First-principles data

We ran r²SCAN on an In atom (bonded to 4 O; to 5 O without the defect; 2.44 Å from the defect) at an O vacancy holding one H (charge +1; as H on metal; the missing O was bonded to 1 In, 2 Ga and 1 Zn; nearest metals Ga at 2.0 Å, Ga at 2.0 Å, Zn at 2.1 Å, In at 2.4 Å and Zn at 3.7 Å) in amorphous InGaZnO4 with a low mass density of 5.24 g cm⁻³ (remark: such values missed their lab check, which had only other elements; a learned potential made the glass; the structure isn't a minimum in HSE06) and found that its QCC C_Q for In-115 is -265 MHz and its quadrupolar asymmetry parameter η_Q is 0.86.